Simulation summary

Crystal	Case	Functional	Remark	Result
a-SiO₂ (4.1 OH/nm²)	surface Si atom (bonded to 3 O, and to O of the adsorbate; 3.5 Å below the adsorbate-free surface's top heavy atom) beside reacted HCHO (inserted into a surface Si-O bond), adsorbed at a surface density of 0.69 × 10¹⁴ per cm²	r2SCAN+rVV10	one small patch, and a learned potential made the glass; the surface is metastable, as it has a lower form; other products may be lower	shortest Si–O bond length 1.61 Å; longest Si-O bond distance 1.62 Å; Si–O bond length to the adsorbate 1.63 Å
p(2×1)-O/Mo(110) (0.5 ML, threefold hollow)	Si atom (in C6H15O3Si; bonded to 3 O, and to O of the surface) of reacted Si(OEt)4 (split into C6H15O3Si (on Mo and O) and C2H5O (on Mo)), adsorbed at a surface density of 0.89 × 10¹⁴ per cm²	r2SCAN+rVV10	other products may be lower	shortest Si–O bond length 1.61 Å; longest Si-O bond distance 1.67 Å; bond length between adsorbate Si and surface O 1.62 Å; z coordinate relative to the highest non-hydrogen atom of the slab without adsorbate 1.8 Å